compound & case & functional & peak restoring force on the CuS group [eV/Å] & vertical displacement of CuS at maximum force [Å] & ejection angle from the surface normal as the CuS clears the surface [°] & E∥ of CuS as it clears the surface [eV] & kinetic energy of CuS in its center-of-mass frame as it clears the surface [eV] & lattice kinetic energy as the departing CuS clears the slab [eV] \\
\hline
copper (111) (clean starting surface, added sulfur coverage 1.5 nm⁻²) & recoil ejection of CuS from the surface, whole CuS group kicked away from the surface along its normal, ligands shared with neighbours included, 9 Cu-Cu and 2 S-Cu surface bonds, Cu 1.60 Å below the topmost atom, 0.66 nm² slab cell at 0 K, single trajectory, 9.019 eV recoil & r²SCAN molecular dynamics & 2.93 & 1.06 & 8 & 0.02 & 1.19 & 0.27 \\